Simulation summary

Crystal & Space group & Theory & Result \\
\hline
LiThNS & P4/nmm & r²SCAN + spin-orbit coupling & bandgap (r2SCAN, SOC included) 2.64 eV \\
Hf$_{2}$CoPd & C2/m & r2SCAN meta-GGA & max. atomic-sphere spin moment m$_{s}$ 0.76 μ_B \\
Mg$_{2}$Rh$_{2}$Al & P4/mbm & r2SCAN meta-GGA & main component V$_{zz}$ of the EFG tensor at Al 5.64 ×10²¹ V/m²; EFG asymmetry parameter η at the Al site 0.00; Al quadrupolar coupling magnitude 20.0 MHz; highest ν$_{NQR}$(Al) 6.00 MHz \\
TlInCl$_{2}$ & Amm2 & r²SCAN+rVV10 & average volume of thallium atoms by Bader partitioning 28.9 Å³; average volume of indium atoms by Bader partitioning 26.9 Å³; average volume of chlorine atoms by Bader partitioning 29.9 Å³ \\